Calculated properties

NH2-functionalized (101) face of α-cristobalite SiO2 (4.9 groups/nm²), band of the C-C stretch of CH3 bonded to C (mixed with the N-C stretch of CH3 bonded to N; the higher in wavenumber of 2 such; 2 modes per cell) at the reacting site after the step N-H* + Hf(NEtMe)4 → N-Hf(NEtMe)3* + HNEtMe, 1.6 nm² surface cell
functional: rev-vdW-DF2
remark: such values missed their lab check in r2SCAN+rVV10; one of several forms of this termination; the product may have lower forms
intensity-weighted harmonic frequency ΣI_iω_i/ΣI_i: 999 cm^-1

amorphous InGaZnO4 with 6.9 OH/nm², band of the Ga-O stretch of OH bonded to Ga (the higher in wavenumber of 2 such; one mode per cell) at the reacting site before the step O-H* + TiCl4 → O-TiCl3* + HCl, 1.2 nm² surface cell
functional: rev-vdW-DF2
remark: such values missed their lab check in r2SCAN+rVV10; one small patch, and a learned potential made the glass
harm. freq.: 641 cm^-1

β-Si3N4(0001) with NH2 and NH coverages of 6.0 and 6.0 nm⁻², band of the scissor of NH2 bonded to Si (2 modes per cell) at the reacting site after the step N-H* + SiPh(OMe)3 → N-SiPh(OMe)2* + MeOH, 1.5 nm² surface cell
functional: r2SCAN+rVV10
remark: such values missed their lab check in r2SCAN+rVV10; the product may have lower forms
intensity-weighted harmonic frequency ΣI_iω_i/ΣI_i: 1526 cm^-1
harmonic frequency with H replaced by D: 1145 cm^-1

hexagonal La2O3 (P-3m1), Al on La's site next to Y on La's site, charge 0, C1 but nearly Cs symmetry, local vibrational mode: the highest of 4, mainly a stretch of O-Al
functional: HSE06 at r2SCAN's lattice
remark: its lab check passed, but had no case like this
harm. freq.: 694 cm^-1